First-principles data

| Formula | Case | Method | Remark | Infrared intensity (per cell, field normal to the surface) [km/mol] |
|---|---|---|---|---|
| α-cristobalite SiO2(101) with 4.9 single silanols per nm² | band of the rock of CH3 bonded to C (mixed with the Si-O stretch of O bonded to Al and Si; the 2nd highest in wavenumber of 5 such; 3 modes per cell) at the reacting site after the step O-SiMe3* + [AlMe2(OiPr)]2 → O-Al2Me3(OiPr)2* + SiMe4 (earlier: SiMe3(NMe2) binds at O-H and loses NMe2 as HNMe2), 1.6 nm² cell | rev-vdW-DF2 | not checked against measurements; the product may have lower forms | 230 |